Calculated properties

1. SiO2 (amorphous, ordinary density, from bond switching), one Ar atom, at one cell's bottleneck, in a ring of 7 Si and 7 O atoms, centred 2.33 Å from the nearest atom of the undisturbed glass, closest contact Ar to O 2.62 Å: PBE0-D3(BJ) on r2SCAN+rVV10 geometries (remark: the same calculation in r2SCAN+rVV10 missed its lab check on average over such films; the glass is a bond-switching model) percolation barrier for permeation through the glass, measured from the free gas 1.03 eV, energy barrier for diffusion along the easiest path through the glass (highest point minus lowest-energy site) 1.15 eV